Simulation summary

Pb3Hg3SeS5 (Cm); r2SCAN meta-GGA; mean atomic volume 28 Å³ per atom
AuCu2SiS4 (I-42m), (100) surface, 8.0 Å film; HSE06 hybrid DFT; computed band gap E_g 0.0 eV
HfTi3C2 (P-3m1); mBEEF (remark: doubtful: it includes the strain energy of another functional's geometry); heat of formation -0.7 eV per atom
Sr4Pb4S4TeSe3 (R3m); OFR2; hole effective mass (harmonic mean over directions) 0.427 m_e
rubidium hexafluororuthenate(V) (R-3m), (11-20) slab, 7.8 Å film; HSE06 hybrid DFT; computed band gap E_g 3.8 eV
ZrTiO4 (P-421m), (100) surface, 9.4 Å film; HSE06 hybrid DFT (remark: doubtful: it includes the strain energy of another functional's geometry); γ_surf 0.9 J/m^2
Mg2Cu3Ge (R-3m), arsenic substitutional on germanium, 1 in 4; TM (remark: doubtful: it includes the strain energy of another functional's geometry); substitution energy 0.2 eV
Na4Ca2Ge2ICl11 (P1), close pair; HSE06 hybrid DFT; computed largest spacing between adjacent energy levels near the Fermi level 4.522 eV; computed ε(lowest unoccupied) − ε(highest occupied) 4.522 eV; pair interaction energy E_int (negative values indicate attraction) -0.017 eV
Zn3SSe2 (I-4m2), (100) surface, 5.9 Å film; HSE06 hybrid DFT; ionisation energy 6.3 eV
Ca2AgAu3Ge2S8 (P2); SCAN+rVV10 (remark: doubtful: it includes the strain energy of another functional's geometry); ΔH_mix relative to CaAg2GeS4 (I222) and CaAu2GeS4 (I222) 7.756 meV/atom
La2RhNiB2N2 (P-4m2); HISS; elastic tensor component C33 311.5 GPa; elastic tensor component C44 78.99 GPa; Hill-averaged Poisson ratio 0.286
TiTaMoIr, (110) film, about 9 Å thick, with Rh for the outermost Ir; SG4; workfunction 4.5 eV
Hf4NbS10 (C2/m), Cl substituting for S (site 3 of 5), 1 in 30; r²SCAN+D3(BJ) (remark: doubtful: the average over energy may be far from the value at the Fermi level itself, and can even change the other way); density of states within about 0.4 eV of the Fermi energy 0.202 states/eV per atom
SnTe5 (P2/m), (100) slab, 5.5 Å film; r²SCAN+D3(BJ)-ATM; E_vac − E_CBM 5.5 eV
Sc8Bi3AsTe4 (R-3m), Cl substituting for Te (site 1 of 2), 1 in 8; r²SCAN+SOC; density of states within about 0.4 eV of the Fermi energy 0.547 states/eV per atom
Au2Al (I41/amd), (001) surface, 22.8 Å film; r2SCAN meta-GGA (remark: doubtful); γ_surf 0.6 J/m^2
Au2Cu4Sn3Bi3 (P3m1), zinc substitutional on gold (next to 6 Bi and 2 Cu), 1 in 6; PET-MAD-S 1.6 (machine-learned potential); substitution energy 0.2 eV
CsAcSSe (R3m); r2SCAN meta-GGA; heat of formation -2.1 eV per atom
La4Pt3Pb (Pmm2); DFT (PBEsol); computed band gap E_g 0.0 eV
MgTiIrPt (I-4m2), (100) slab, 6.2 Å film; SevenNet-l3i5 (machine-learned potential); γ_surf 1.4 J/m^2
CsBaIrH6 (F-43m); HSE06 hybrid DFT; mean atomic volume 16 Å³ per atom
RuRh2Pd (P4/mmm), (110) slab, 7.6 Å film; r²SCAN+SOC; γ_surf 2.5 J/m^2
Ta14AuS2 (R-3), chlorine substitutional on sulfur, 1 in 4; PET-MAD-S 1.6 (machine-learned potential); substitution energy 2.4 eV
BaSr3Cu2 (C2/m), (110) slab, 12.5 Å film; DFT (PBEsol); workfunction 2.6 eV
Ag2GaS3 (Cc); r²SCAN+D4; heat of formation -0.4 eV per atom
Cd5ZnSe5Te (Pmm2), gallium substitutional on cadmium (site 5 of 5), 1 in 10; r2SCAN meta-GGA; a 4.315 Å; lattice parameter b 4.343 Å; length of lattice vector c 18.35 Å; mean dopant-site bond length (CN = 4) 2.555 Å; ΔV/V (per-atom volumes) -0.415 %
Ta2W2Mo (R-3m), (11-20) surface, 9.0 Å film; r2SCAN meta-GGA; computed band gap E_g 0.0 eV
RbCuF3 (I4/mcm); DFT (PBEsol) (remark: without LO-TO splitting); highest Γ-point phonon frequency 462 cm⁻¹
InAl7As8 (Pmm2), neutral As vacancy (site 5 of 6), 32-atom cell; DFT-LDA (remark: doubtful: the moment doesn't fit the electron count, so bands are partly filled on this k-mesh); net spin magnetization integrated over the cell 0.773 μ_B; highest spin magnetic moment among all atomic sites 0.052 μ_B
WSeTe (Pmmn); r2SCAN meta-GGA (remark: doubtful: it includes the strain energy of another functional's geometry); heat of formation -0.3 eV per atom
AgP2VS6, two-dimensional crystal; DFT (PBEsol) (remark: not the ground state); heat of formation -0.4 eV per atom
TiAlN (I-4m2), (100) surface, 6.2 Å film; DFT-LDA (remark: doubtful: it includes the strain energy of another functional's geometry); γ_surf 1.5 J/m^2